Computed values

Task: estimate the DFT-r2SCAN result for FeNi7(111) in Fm-3m (4 Ni termination above FeNi3).
Answer: work function 4.8 eV

Task: estimate the DFT-r2SCAN result for Y4PdGa12(100) in Im-3m (Ga termination above Y4Ga2).
Answer: work function 3.5 eV

Task: estimate the DFT-r2SCAN result for Mg4RhCu(100) in I422 (2 Mg termination above 2 Mg).
Answer: work function 3.5 eV

Q: What does DFT-r2SCAN give for NbFeP(100) in Pnma (a half layer of Nb termination above Nb)?
A: The work function is 3.7 eV.

Task: estimate the DFT-r2SCAN result for DyPt2Ge2(001) in P4/nmm (Ge termination above 2 Pt).
Answer: work function 4.5 eV

Q: What does DFT-r2SCAN give for Sc6Mg3O(10-11) in R-3m (ScMg2 termination above 2 Sc)?
A: The work function is 3.6 eV.

Task: estimate the DFT-r2SCAN result for GdCu4In(100) in F-43m (a half layer of Gd termination above 2 Cu).
Answer: work function 3.0 eV

Q: What does DFT-r2SCAN give for L21 Ni2MnGa(111) (a half layer of Mn termination above Ni)?
A: The work function is 3.8 eV.

Q: What does DFT-r2SCAN give for Hf4NiP(100) in P4/mcc (a half layer of P termination above Hf)?
A: The work function is 4.0 eV.

Task: estimate the DFT-r2SCAN result for Y10NiAl3(10-10) in P6_3/mmc (Y termination above 2 Al).
Answer: work function 3.5 eV

Task: estimate the DFT-r2SCAN result for SrRu2SiP(103) in I4mm (Ru termination above P).
Answer: work function 3.6 eV

Q: What does DFT-r2SCAN give for the (010) surface of Ba4Y2Cu5FeO14 in Cmmm (ending in 2 Cu over 4 O)?
A: The work function is 5.7 eV.